{"compound": "monoclinic O2Zr", "system": "Ru_Zr center, charge -1, spin 1/2, about C1 symmetry, nucleus: Zr with 7 O at 2.05 to 2.27 Å, 3.17 Å from the atom with the most spin", "method": "DD-PBE0 on HSE06 geometries", "remark": "not checked against measurements", "quadrupole coupling eQVzz/h of ⁹¹Zr [MHz]": -20.9}